Computed values

## NbCr (Pm-3m), neutral Cr on the Nb site, 32-atom simulation cell
r²SCAN+rVV10 results
density of states within about 0.4 eV of the Fermi level: 0.977 states/eV per atom

## K3Ag2F7 (Ccce), neutral vacancy on the Ag sublattice, pure-element reservoirs, 24-atom supercell
HSE06 results
remark: doubtful: it includes the strain energy of another functional's geometry
formation energy: 1.61 eV

## SrAg4 (I4/mmm)
LDA results
density of states within about 0.2 eV of the Fermi level: 0.359 states/eV per atom

## Sc4BiAsSe2 (P2/m)
r²SCAN+SOC results
density of states within about 0.4 eV of the Fermi level: 0.451 states/eV per atom

## Sc3RhAu2 (110) surface (P4/mmm), film thickness 9.3 Å
vdW-DF3-opt2 results
remark: doubtful: it includes the strain energy of another functional's geometry
surface energy: 1.37 J/m²

## Y8Sn5Bi (I-4), neutral Bi on the Y site (site 1 of 2), 28-atom simulation cell
r2SCAN results
density of states within about 0.4 eV of the Fermi level: 0.449 states/eV per atom

## Pb4SSeTe2 (Cm)
PBEsol results
lattice constant a: 14.62 Å
lattice constant b: 4.398 Å
lattice constant c: 7.583 Å
density: 8.258 g/cm³
mean distance to the nearest neighbour: 3.050 Å
β of the conventional cell: 99.77 °

## Pd3Ag2Sn (010) surface (Cmmm), film thickness 18.4 Å
HSE06 results
work function: 4.32 eV

## Ba2Ti13O22 (Cmce), C replacing O (site 5 of 7), 1 out of 44
r2SCAN results
lattice constant a: 11.65 Å
lattice constant b: 10.03 Å
lattice constant c: 14.07 Å
mean distance from the doped site to its 4 nearest neighbours: 1.961 Å
change in volume per atom: 0.489 %

## Zr4Ta2Si3C2 (C2)
r2SCAN results
mean distance from C to its 6 nearest neighbours: 2.389 Å
mean distance from Si to its 6 nearest neighbours: 2.570 Å

## C54 titanium disilicide (110) surface, film thickness 8.2 Å
PBEsol results
density of states within about 0.2 eV of the Fermi level: 0.585 states/eV per atom

## SrCaGe (F-43m)
PBEsol+D3(BJ) results
remark: doubtful: it includes the strain energy of another functional's geometry
formation energy: -0.62 eV per atom